We ran PBEsol on r2SCAN geometries on Y substituted at the Zr position in non-crystalline Ru$_{50}$Zr$_{50}$ (mean over sites) (remark: not checked against measurements; a learned potential made the glass; only 1 site gave a value; sites were chosen for an easy hop of the host's atom) and found that its impurity–vacancy binding energy with a neighboring V_Zr (positive values mean attraction) is 0.29 eV. When In substituted at the Zr position in non-crystalline Ru$_{50}$Zr$_{50}$ (mean over sites) is calculated with DFT-r2SCAN (remark: not checked against measurements; a learned potential made the glass; only 1 site gave a value; sites were chosen for an easy hop of the host's atom), the impurity–vacancy binding energy with a neighboring V_Zr (positive values mean attraction) is 0.12 eV and the energy barrier for hopping into an adjacent Zr vacancy is 0.31 eV.